r²SCAN predicts that Ge1 In2 O6 Si1 [P312, trigonal] has a mean electron mass of 0.31 electron masses. r²SCAN+rVV10 gives Ge4 Si1 [I41/a, tetragonal] a mean electron mass of 0.21 electron masses. r²SCAN+rVV10 gives I1 In1 Te1 [P63mc, hexagonal] a mean electron mass of 0.18 electron masses. r²SCAN+rVV10 gives MnS [P63/mmc] a mean electron mass of 0.65 electron masses. r²SCAN+rVV10 gives Pb5Bi2S8 [P-3m1] a mean electron mass of 0.33 electron masses. r²SCAN predicts that PbSO3 [P21/m] has a mean electron mass of 0.76 electron masses. r²SCAN+U gives double perovskite Ca2CrSbO6 a mean electron mass of 1.17 electron masses. r²SCAN+rVV10 predicts that Cl6 Cs2 Ga1 Sb1 [Fm-3m, cubic] has a mean electron mass of 0.35 electron masses. r²SCAN+rVV10 predicts that alpha-cesium antimony chloride [P-3m1, trigonal] has a mean electron mass of 0.83 electron masses. r²SCAN+D4 gives Hg1 I1 Lu1 S1 [Pmmn, orthorhombic] a mean electron mass of 0.75 electron masses. HSE06 with spin-orbit coupling where it matters gives tetragonal silicon disulfide [I-42d, tetragonal] a mean electron mass of 0.48 electron masses. r²SCAN+rVV10 gives tin thiohypodiphosphate [R-3, rhombohedral] a mean electron mass of 0.97 electron masses.